At the harmonic transition-state theory on rev-vdW-DF2 level, the reaction WO2F2* → WOF2* + O* on W(110) (remark: this method missed its lab check on barriers) shows a log10 of the forward rate constant in s⁻¹ at 200 °C of 9.8, a log10 of the forward rate constant in s⁻¹ at 300 °C of 10.3, a log10 of the forward rate constant in s⁻¹ at 400 °C of 10.6, a log10 of the reverse rate constant in s⁻¹ at 300 °C, per site at unit coverages of 5.6 and a log10 of the fraction of gas-phase collisions with the surface that lead to reaction at 300 °C of 0.0.

According to harmonic transition-state theory on rev-vdW-DF2, formation of cyclo[CCH$_2$CH$_2$CH(O)CHCH$_2$CH$_2$CH]* and H* from cyclo[CH(O)CH$_2$CH$_2$CHCHCH$_2$CH$_2$CH]* on the Rh(111) facet (remark: this method missed its lab check on barriers) has a log10 of the forward rate constant in s⁻¹ at 200 °C of 11.7, a log10 of the forward rate constant in s⁻¹ at 300 °C of 11.9, a log10 of the forward rate constant in s⁻¹ at 400 °C of 12.1 and a log10 of the reverse rate constant in s⁻¹ at 300 °C, per site at unit coverages of 6.5.

At the harmonic transition-state theory on optB88-vdW//rev-vdW-DF2 level, hydrogen transfer from adsorbed CH$_3$CH to the Si-terminated (10-11) surface of hexagonal MoSi$_2$ to form adsorbed CH$_2$CH (remark: the same calculation in rev-vdW-DF2 missed its lab check on barriers) shows a log10 of the forward rate constant in s⁻¹ at 200 °C of 4.2, a log10 of the forward rate constant in s⁻¹ at 300 °C of 5.7, a log10 of the forward rate constant in s⁻¹ at 400 °C of 6.7 and a log10 of the reverse rate constant in s⁻¹ at 300 °C, per site at unit coverages of 5.9.

According to harmonic transition-state theory on optB88-vdW//rev-vdW-DF2, the reaction Al(CH3CH(CH2)CH3)2(dmap)* → Al(CH3CH(CH2)CH3)(dmap)* + CH3CH(CH2)CH3* on Al/Ni-terminated NiAl(110) (dmap: 1-dimethylamino-2-propoxide) (remark: the same calculation in rev-vdW-DF2 missed its lab check on barriers) has a log10 of the forward rate constant in s⁻¹ at 200 °C of 7.4, a log10 of the forward rate constant in s⁻¹ at 300 °C of 8.2, a log10 of the forward rate constant in s⁻¹ at 400 °C of 8.9, a log10 of the reverse rate constant in s⁻¹ at 300 °C, per site at unit coverages of 8.2 and a log10 of the fraction of gas-phase collisions with the surface that lead to reaction at 300 °C of 0.0.

According to harmonic transition-state theory on optB88-vdW//rev-vdW-DF2, the reaction Ti(CH3)* → Ti(CH2)* + H* on Si-terminated C54-TiSi2(111) (remark: the same calculation in rev-vdW-DF2 missed its lab check on barriers; the barrier may be too low, as DFT didn't follow the whole path) has a log10 of the forward rate constant in s⁻¹ at 200 °C of -1.3, a log10 of the forward rate constant in s⁻¹ at 300 °C of 0.9, a log10 of the forward rate constant in s⁻¹ at 400 °C of 2.4 and a log10 of the reverse rate constant in s⁻¹ at 300 °C, per site at unit coverages of 4.4.

According to harmonic transition-state theory on rev-vdW-DF2, the reaction SiF2I2* → SiF2I* + I* on Si-terminated Mo3Si(110) (remark: this method missed its lab check on barriers; the barrier may be too low, as DFT didn't follow the whole path) has a log10 of the forward rate constant in s⁻¹ at 200 °C of 12.2, a log10 of the forward rate constant in s⁻¹ at 300 °C of 12.2, a log10 of the forward rate constant in s⁻¹ at 400 °C of 12.2, a log10 of the reverse rate constant in s⁻¹ at 300 °C, per site at unit coverages of 6.2 and a log10 of the fraction of gas-phase collisions with the surface that lead to reaction at 300 °C of 0.0.

According to harmonic transition-state theory on r²SCAN+rVV10//rev-vdW-DF2, the reaction Sc(CH3C(O)CHC(CH2)O)(acac)* → Sc(acac)* + CH3C(O)CHC(CH2)O* on Al/Sc-terminated Al3Sc(111) (acac: acetylacetonate) (remark: the same calculation in rev-vdW-DF2 missed its lab check on barriers) has a log10 of the forward rate constant in s⁻¹ at 200 °C of -9.3, a log10 of the forward rate constant in s⁻¹ at 300 °C of -5.4, a log10 of the forward rate constant in s⁻¹ at 400 °C of -2.7 and a log10 of the reverse rate constant in s⁻¹ at 300 °C, per site at unit coverages of -0.1.

At the harmonic transition-state theory on RPBE//rev-vdW-DF2 level, the step in which adsorbed H$_2$O and adsorbed F react to give adsorbed HF and adsorbed OH on Ir(211) (remark: the saddle is mainly another motion than the bond's breaking) shows a log10 of the forward rate constant in s⁻¹ at 200 °C, per site at unit coverages of 7.3, a log10 of the forward rate constant in s⁻¹ at 300 °C, per site at unit coverages of 7.9, a log10 of the forward rate constant in s⁻¹ at 400 °C, per site at unit coverages of 8.3 and a log10 of the reverse rate constant in s⁻¹ at 300 °C, per site at unit coverages of 8.2.

According to harmonic transition-state theory on r²SCAN+rVV10//rev-vdW-DF2, the reaction dmap* + CH3OH* → Hdmap* + CH3O* on Ni(111) (Hdmap: 1-dimethylamino-2-propanol, dmap: 1-dimethylamino-2-propoxide) (remark: the same calculation in rev-vdW-DF2 missed its lab check on barriers) has a log10 of the forward rate constant in s⁻¹ at 200 °C, per site at unit coverages of 6.7, a log10 of the forward rate constant in s⁻¹ at 300 °C, per site at unit coverages of 7.5, a log10 of the forward rate constant in s⁻¹ at 400 °C, per site at unit coverages of 8.1 and a log10 of the reverse rate constant in s⁻¹ at 300 °C, per site at unit coverages of 10.8.

According to harmonic transition-state theory on rev-vdW-DF2, the reaction CHNH2* → CHNH* + H* on Ru/Si-terminated CsCl-type RuSi(110) (remark: this method missed its lab check on barriers) has a log10 of the forward rate constant in s⁻¹ at 200 °C of 2.8, a log10 of the forward rate constant in s⁻¹ at 300 °C of 4.5, a log10 of the forward rate constant in s⁻¹ at 400 °C of 5.8 and a log10 of the reverse rate constant in s⁻¹ at 300 °C, per site at unit coverages of 4.8.

At the harmonic transition-state theory on RPBE//rev-vdW-DF2 level, the reaction SiOC(CH3)(CHC(CH3)(O))* → acac* + Si* on Si-terminated MnP-type RhSi(011) (axes b < a < c) (acac: acetylacetonate) shows a log10 of the forward rate constant in s⁻¹ at 200 °C of 8.3, a log10 of the forward rate constant in s⁻¹ at 300 °C of 9.4, a log10 of the forward rate constant in s⁻¹ at 400 °C of 10.1 and a log10 of the reverse rate constant in s⁻¹ at 300 °C, per site at unit coverages of 12.2.

At the harmonic transition-state theory on optB88-vdW//rev-vdW-DF2 level, the reaction Pt(CH3)2* + H* → Pt(CH3)* + CH4* on Si-terminated PtSi(011) (axes b < a < c) (remark: the same calculation in rev-vdW-DF2 missed its lab check on barriers; a pose with a barely broken bond is lower; a much lower path may exist) shows a log10 of the forward rate constant in s⁻¹ at 200 °C, per site at unit coverages of -0.8, a log10 of the forward rate constant in s⁻¹ at 300 °C, per site at unit coverages of 1.6 and a log10 of the forward rate constant in s⁻¹ at 400 °C, per site at unit coverages of 3.4.

According to harmonic transition-state theory on rev-vdW-DF2, detachment of the CCHCHCHCH ring from Co(cyclo[CCHCHCHCH])(CO)$_2$* on Co(0001), with the ring and Co(CO)$_2$ both remaining adsorbed (remark: this method missed its lab check on barriers) has a log10 of the forward rate constant in s⁻¹ at 200 °C of 4.4, a log10 of the forward rate constant in s⁻¹ at 300 °C of 5.9, a log10 of the forward rate constant in s⁻¹ at 400 °C of 6.9 and a log10 of the reverse rate constant in s⁻¹ at 300 °C, per site at unit coverages of 10.5.

At the harmonic transition-state theory on r²SCAN+rVV10//rev-vdW-DF2 level, AlClI$_2$* → AlClI* + I* on Al/Ir-terminated IrAl(110) (remark: the same calculation in rev-vdW-DF2 missed its lab check on barriers) shows a log10 of the forward rate constant in s⁻¹ at 200 °C of 12.3, a log10 of the forward rate constant in s⁻¹ at 300 °C of 12.3, a log10 of the forward rate constant in s⁻¹ at 400 °C of 12.3, a log10 of the reverse rate constant in s⁻¹ at 300 °C, per site at unit coverages of 11.6 and a log10 of the fraction of gas-phase collisions with the surface that lead to reaction at 300 °C of 0.0.

At the harmonic transition-state theory on optB88-vdW//rev-vdW-DF2 level, the reaction RuCp2* + O* → Ru(Cp)* + cyclo[CH(O)CHCHCHCH]* on Ru(0001) precovered with 5.0 O per nm² (1.59 nm² cell) (remark: the same calculation in rev-vdW-DF2 missed its lab check on clean surfaces' barriers; a lower path, on which other bonds change too, may exist; the barrier may be too low, as DFT didn't follow the whole path; only an estimate, as no saddle converged; may be too fast, as any rise to the separated fragments isn't counted) shows a log10 of the forward rate constant in s⁻¹ at 200 °C, per site at unit coverages of -6.5, a log10 of the forward rate constant in s⁻¹ at 300 °C, per site at unit coverages of -3.1 and a log10 of the forward rate constant in s⁻¹ at 400 °C, per site at unit coverages of -0.7.

At the harmonic transition-state theory on optB88-vdW//rev-vdW-DF2 level, the splitting of Co(CO)$_3$* into Co(CO)$_2$* and CO* on the CoSi$_2$(111) surface with silicon as the outermost layer (remark: the same calculation in rev-vdW-DF2 missed its lab check on barriers; no saddle, as the path falls straight to the products) shows a log10 of the forward rate constant in s⁻¹ at 200 °C of 8.0, a log10 of the forward rate constant in s⁻¹ at 300 °C of 8.7, a log10 of the forward rate constant in s⁻¹ at 400 °C of 9.1 and a log10 of the reverse rate constant in s⁻¹ at 300 °C, per site at unit coverages of 1.9.